## amorphous InGaZnO4 (a-InGaZnO4), In atom (neighbours O at 2.08, 2.11, 2.12, 2.18 and 2.21 Å; nearest metal Ga at 3.05 Å; 4.46 Å from the defect) at an O vacancy holding one H (charge 0; as H on metal; the missing O was bonded to 1 In, 1 Ga and 1 Zn; nearest metals Ga at 1.9 Å, Zn at 1.9 Å, In at 2.5 Å, Ga at 2.6 Å and In at 2.9 Å)
r²SCAN results
remark: a learned potential made the glass; it may ionize in a larger cell; this form is never the stable one in HSE06
spin-up minus spin-down s-electron count in the atomic PAW sphere: 0.004 electrons
α minus β p-electron population in the atom's PAW sphere: 0.002 electrons
d-orbital spin population in the atom's PAW sphere: 0.001 electrons